compound, space group, theory, remark, highest optical phonon frequency at Γ [1/cm]
Ga5P4As, I-4m2, DFT (PBEsol), without LO-TO splitting, 378